Q: What does DFT (r2SCAN) give for the barium rhodium antimonide BaRh6Sb4 (#187)?
A: The ε2^inter(3 eV) is 13 and the ε2^inter(5 eV) is 7.6.

Q: What does DFT (r2SCAN) give for the barium palladium phosphide BaPdP (#198)?
A: The ε2^inter(3 eV) is 10 and the ε2^inter(5 eV) is 5.6.